Calculated properties

At the PET-OMat-S (machine-learned potential) level, TaSi in P6<sub>3</sub>/mmc shows a cell volume per atom of 21.0 A^3/atom.

At the PET-OMat-S (machine-learned potential) level, Ag2CuAl in Cm shows a cell volume per atom of 15.5 A^3/atom.